Calculated properties

LAK on r²SCAN geometries run on amorphous 2:1:2 indium-gallium-zinc oxide, O atom (bonded to 1 In, 1 Ga and 1 Zn; 3.13 Å from the defect) at interstitial H (charge -1; as H on metal; nearest metals Zn at 1.8 Å, In at 1.9 Å, Zn at 2.4 Å, In at 3.3 Å and Zn at 3.4 Å) (remark: such values missed their lab check; a learned potential made the glass; usually not the lowest form at this charge) finished: oxygen-17 quadrupolar coupling C_Q = 4.01 MHz
DFT (r2SCAN) run on amorphous 3:1:2 indium-gallium-zinc oxide, O atom (bonded to 2 In and 1 Ga; 3.06 Å from the defect) at an O vacancy holding two H (charge +2; as one H on metal and a hydroxyl; the missing O was bonded to 2 In and 1 Ga; nearest metals Ga at 1.8 Å, In at 2.2 Å, In at 2.4 Å, Ga at 3.4 Å and Zn at 3.5 Å) (remark: such values missed their lab check; a learned potential made the glass) finished: oxygen-17 quadrupolar coupling C_Q = 5.18 MHz, η (EFG) = 0.42
LAK on r²SCAN geometries run on reduced-density amorphous InGaZnO4 (ρ = 5.53 g cm⁻³), O atom (bonded to 3 In and 1 Zn; 3.64 Å from the defect) at an O vacancy (charge 0; the missing O was bonded to 3 In and 1 Zn; nearest metals In at 1.7 Å, Zn at 2.0 Å, In at 2.5 Å, In at 2.9 Å and In at 2.9 Å) (remark: such values missed their lab check; a learned potential made the glass; the sign means little, as η is near 1) finished: oxygen-17 quadrupolar coupling C_Q = 2.05 MHz
HSE06 on r²SCAN geometries run on amorphous 1:1:2 indium-gallium-zinc oxide, O atom (bonded to 1 Ga and 3 Zn; 3.00 Å from the defect) at an O vacancy holding one H (charge -1; as H on metal; the missing O was bonded to 1 In, 1 Ga and 2 Zn; nearest metals In at 1.7 Å, In at 2.1 Å, Zn at 2.2 Å, Ga at 2.7 Å and Zn at 3.2 Å) (remark: such values missed their lab check; a learned potential made the glass; metals trap two of the electrons, and in HSE06 such forms are almost never as stable as charge +1; includes a lasting rearrangement of the glass) finished: oxygen-17 quadrupolar coupling C_Q = 2.07 MHz
LAK on r²SCAN geometries run on amorphous In-Ga-Zn oxide (In:Ga:Zn = 5:1:3), O atom (bonded to 3 In and 1 Zn; 2.75 Å from the defect) at an O vacancy holding two H (charge 0; as two H on metals; the missing O was bonded to 3 In and 1 Zn; nearest metals In at 2.0 Å, In at 2.5 Å, Zn at 2.5 Å, In at 2.7 Å and In at 2.8 Å) (remark: such values missed their lab check; a learned potential made the glass; includes a lasting rearrangement of the glass) finished: oxygen-17 quadrupolar coupling C_Q = 2.91 MHz
LAK on r²SCAN geometries run on amorphous Ga-Zn-O with Ga:Zn = 5:1, O atom (bonded to 2 Ga and 1 Zn; 3.02 Å from the defect) at an O vacancy (charge 0; the missing O was bonded to 3 Ga; nearest metals Ga at 1.5 Å, Ga at 1.6 Å, Ga at 2.2 Å, Ga at 3.4 Å and Ga at 3.7 Å) (remark: such values missed their lab check; a learned potential made the glass) finished: oxygen-17 quadrupolar coupling C_Q = 4.04 MHz
HSE06 on r²SCAN geometries run on amorphous 3:1:1 indium-gallium-zinc oxide, O atom (bonded to 1 Ga and 2 Zn; 2.71 Å from the defect) at an O vacancy holding two H (charge 0; as two H on metals; the missing O was bonded to 1 In and 3 Zn; nearest metals Zn at 1.9 Å, Zn at 2.1 Å, In at 2.1 Å, Zn at 2.8 Å and Zn at 3.3 Å) (remark: such values missed their lab check; a learned potential made the glass; the sign means little, as η is near 1) finished: oxygen-17 quadrupolar coupling C_Q = -4.44 MHz
HSE06 on r²SCAN geometries run on amorphous In-Ga oxide (In:Ga = 1:5), O atom (bonded to 2 In and 2 Ga; 2.66 Å from the defect) at interstitial H (charge -1; as H on metal; nearest metals Ga at 1.7 Å, In at 2.3 Å, Ga at 2.5 Å, In at 2.8 Å and In at 3.1 Å) (remark: such values missed their lab check; a learned potential made the glass; usually not the lowest form at this charge) finished: oxygen-17 quadrupolar coupling C_Q = -2.52 MHz
HSE06 on r²SCAN geometries run on amorphous Ga2O3, O atom (bonded to 3 Ga; 2.60 Å from the defect) at interstitial H (charge -1; as H on metal; nearest metals Ga at 1.5 Å, Ga at 2.9 Å, Ga at 2.9 Å, Ga at 3.0 Å and Ga at 3.0 Å) (remark: such values missed their lab check; a learned potential made the glass; usually not the lowest form at this charge; includes a lasting rearrangement of the glass) finished: oxygen-17 quadrupolar coupling C_Q = 6.64 MHz
DFT (r2SCAN) run on amorphous In-Ga-O with In:Ga = 1:2, O atom (neighbours Ga at 1.81 Å (which has 4 O), Ga at 1.91 Å (4 O), In at 2.14 Å (5 O); 2.56 Å from the defect) at an O vacancy holding one H (charge +1; as H on metal; the missing O was bonded to 1 In and 2 Ga; nearest metals Ga at 1.9 Å, Ga at 2.0 Å, In at 2.3 Å, In at 3.3 Å and Ga at 3.5 Å) (remark: such values missed their lab check; a learned potential made the glass) finished: oxygen-17 quadrupolar coupling C_Q = 6.33 MHz, η (EFG) = 0.40
HSE06 on r²SCAN geometries run on amorphous 2:1:1 indium-gallium-zinc oxide, O atom (bonded to 2 In and 1 Ga; 3.22 Å from the defect) at an O vacancy (charge +2; the missing O was bonded to 1 In and 2 Ga; nearest metals In at 2.0 Å, Ga at 2.6 Å, Ga at 2.7 Å, Zn at 3.1 Å and Zn at 3.3 Å) (remark: such values missed their lab check; a learned potential made the glass) finished: oxygen-17 quadrupolar coupling C_Q = 6.34 MHz
HSE06 on r²SCAN geometries run on amorphous Ga-Zn-O with Ga:Zn = 2:1, O atom (bonded to 3 Zn; 2.01 Å from the defect) at interstitial H (charge +1; as a hydroxyl; nearest metals Ga at 2.4 Å, Ga at 2.5 Å, Zn at 2.8 Å, Zn at 2.9 Å and Zn at 3.3 Å) (remark: such values missed their lab check; a learned potential made the glass; includes a lasting rearrangement of the glass; the sign means little, as η is near 1) finished: oxygen-17 quadrupolar coupling C_Q = 2.66 MHz
DFT (r2SCAN) run on amorphous In-Ga-Zn oxide (In:Ga:Zn = 4:2:3), O atom (bonded to 1 Ga and 3 Zn; 3.26 Å from the defect) at an O vacancy (charge 0; the missing O was bonded to 1 In, 1 Ga and 2 Zn; nearest metals Ga at 1.7 Å, Zn at 1.9 Å, Zn at 2.0 Å, In at 2.9 Å and Ga at 3.2 Å) (remark: such values missed their lab check; a learned potential made the glass) finished: oxygen-17 quadrupolar coupling C_Q = 2.43 MHz, η (EFG) = 0.52
DFT (r2SCAN) run on amorphous 1:2:1 indium-gallium-zinc oxide, O atom (bonded to 1 In, 2 Ga and 1 Zn; 3.45 Å from the defect) at an O vacancy holding one H (charge -1; as H on metal; the missing O was bonded to 1 Ga and 3 Zn; nearest metals Zn at 1.7 Å, Zn at 1.8 Å, Zn at 2.3 Å, Ga at 2.8 Å and In at 3.5 Å) (remark: such values missed their lab check; a learned potential made the glass; metals trap two of the electrons, and in HSE06 such forms are almost never as stable as charge +1; the sign means little, as η is near 1) finished: oxygen-17 quadrupolar coupling C_Q = -1.45 MHz, η (EFG) = 0.92
HSE06 on r²SCAN geometries run on amorphous In-Ga-Zn oxide (In:Ga:Zn = 1:3:6), O atom (bonded to 2 In and 2 Zn; 4.00 Å from the defect) at an O vacancy (charge +2; the missing O was bonded to 1 Ga and 3 Zn; nearest metals Zn at 2.2 Å, Ga at 2.5 Å, Zn at 2.6 Å, Zn at 2.7 Å and Zn at 3.4 Å) (remark: such values missed their lab check; a learned potential made the glass) finished: oxygen-17 quadrupolar coupling C_Q = -2.52 MHz
LAK on r²SCAN geometries run on amorphous In-Ga-Zn oxide (In:Ga:Zn = 1:3:2), O atom (bonded to 1 In and 2 Ga; 3.16 Å from the defect) at an O vacancy (charge +2; the missing O was bonded to 1 In, 1 Ga and 1 Zn; nearest metals In at 2.2 Å, Ga at 2.5 Å, Zn at 2.7 Å, Zn at 3.0 Å and Ga at 3.8 Å) (remark: such values missed their lab check; a learned potential made the glass; includes a lasting rearrangement of the glass) finished: oxygen-17 quadrupolar coupling C_Q = 5.16 MHz
HSE06 on r²SCAN geometries run on amorphous In-Ga-O with In:Ga = 1:1, O atom (bonded to 1 In and 3 Ga; 3.21 Å from the defect) at an O vacancy holding one H (charge +1; as H on metal; the missing O was bonded to 1 In and 2 Ga; nearest metals Ga at 1.8 Å, Ga at 2.2 Å, In at 2.5 Å, Ga at 2.8 Å and In at 3.6 Å) (remark: such values missed their lab check; a learned potential made the glass) finished: oxygen-17 quadrupolar coupling C_Q = -3.01 MHz
HSE06 on r²SCAN geometries run on amorphous In-Ga-O with In:Ga = 2:1, O atom (bonded to 2 In and 1 Ga; 3.15 Å from the defect) at interstitial H (charge -1; as H on metal; nearest metals In at 1.9 Å, In at 1.9 Å, In at 2.8 Å, In at 3.0 Å and In at 3.3 Å) (remark: such values missed their lab check; a learned potential made the glass; usually not the lowest form at this charge; includes a lasting rearrangement of the glass) finished: oxygen-17 quadrupolar coupling C_Q = 5.30 MHz
LAK on r²SCAN geometries run on amorphous Ga-Zn oxide (Ga:Zn = 1:2), O atom (bonded to 2 Ga and 1 Zn; 3.27 Å from the defect) at an O vacancy (charge 0; the missing O was bonded to 1 Ga and 2 Zn; nearest metals Zn at 1.4 Å, Ga at 1.5 Å, Zn at 2.2 Å, Ga at 3.2 Å and Ga at 3.5 Å) (remark: such values missed their lab check; a learned potential made the glass; the sign means little, as η is near 1) finished: oxygen-17 quadrupolar coupling C_Q = 4.56 MHz